First-principles data

transition-state theory on optB88-vdW//r²SCAN+rVV10 (no better than guessing on published processes) run on bare W(110) against amorphous Si3N4 having 4.3 NH2 and 4.3 NH sites per nm², initial uptake of tetraisopropoxohafnium after the inhibitor acetylacetone (enol) (100 Pa; a full layer wherever it stays), precursor at 10 Pa (remark: r2SCAN+rVV10 missed its lab check on sticking probabilities; first steps on ideal surfaces, not a film's selectivity; one patch of a glass that a learned potential made; the slab has a lower form; this approach missed its lab check on selectivity; uptake on W(110) may be too high) finished: log10 of the W(110)/Si3N4 uptake rate ratio at 250 °C = 27.4, log10 of the W(110)/Si3N4 uptake rate ratio at 350 °C = 23.0